[r2SCAN ΔSCF on r2SCAN+rVV10 geometries] bare amorphous InGaZnO4, surface O atom (bonded to Zn and 2 In, and to Mg of the adsorbate; 1.8 Å below the adsorbate-free surface's top heavy atom) beside reacted MgCp2 (split into C5H5Mg (on O and Zn) and C5H5 (on In)), coverage 0.86 per nm² (remark: its lab check passed, but had no case like this; one small patch, and a learned potential made the glass; other products may be lower): O 1s binding energy (referenced to the vacuum level of the adsorbate-free surface, calibrated to one measured line) = 535.84 eV, binding energy offset of the oxygen 1s photoemission peak from the substrate's own peak = -0.20 eV, initial-state term of ΔE_B(O 1s) relative to the substrate line = 0.03 eV, ΔBE_final(O 1s) vs. substrate peak = -0.23 eV
[LDA] 3L-MoS2 with the stacking sequence AbA CaC AcA, stacking listed bottom to top, anions in uppercase (remark: not checked against measurements): average electrostatic potential at the atoms of layer 2 relative to those of layer 1 (layers numbered from the bottom) = 93.6 mV, average electrostatic potential at the atoms of layer 3 relative to those of layer 2 (layers numbered from the bottom) = -13.5 mV